Computed values

The reaction Ge-O + H2 → Ge-H + H-O of one molecule with one Ge-O bond in GeO2 in the amorphous state (reaction product at one 1.77 Å bond chosen for a low-energy saddle point, where the attacked Ge had 4 O neighbours and the leaving O had 2 Ge, its other bond lying at 116° to this one) was studied in r2SCAN+rVV10 (remark: a learned potential made the glass; reducing the cations instead may be far more favourable), where its Bader charge on the attacked Ge atom equals 2.17 e, its Bader charge q(O) of the leaving atom equals -1.23 e, its Bader charge of the molecule's attacking hydrogen equals -0.20 e and its Bader charge of the transferred hydrogen equals 0.64 e.
Within r2SCAN+rVV10, the reaction Ge-S + H2O → Ge-OH + H-S of one molecule with one Ge-S bond in GeS2 in the amorphous state (at one 2.14 Å bond picked for a low transition state and for a low product, with the attacked Ge bonded to 3 S, and the leaving S to 2 Ge at an angle of 100° to the bond, with the molecule beside it, before it reacts) (remark: a learned potential made the glass) is found to have a Bader charge on the attacked Ge atom of 1.58 e, a Bader charge q(S) of the leaving atom of -0.72 e, a net Bader charge on the reacting molecule's O of -1.29 e and a Bader charge of the transferred hydrogen of 0.64 e.